Simulation summary

LaPb$_3$ [Pm$\bar{3}$m] / r2SCAN / N(E) within ~0.2 eV of E$_F$: 0.637 states/eV per atom / shear modulus (VRH average): 20.97 GPa / VRH-averaged elastic modulus E: 55.46 GPa / elastic modulus C$_{11}$: 70.54 GPa / elastic modulus C$_{12}$: 42.72 GPa / elastic modulus C$_{44}$: 27.62 GPa
TaTiSi$_2$ [Cmmm], same cell size and shape as HfTiSi$_2$ / LDA (remark: doubtful) / N(E) within ~0.2 eV of E$_F$: 0.603 states/eV per atom
Hf$_4$ZrCN$_4$ [R3m], -1% (0001) biaxial strain / LDA / N(E) within ~0.2 eV of E$_F$: 0.302 states/eV per atom
MgAl [R-3m] / PBEsol / N(E) within ~0.2 eV of E$_F$: 0.397 states/eV per atom / ⟨v$_F$⟩: 12.00 10⁵ m/s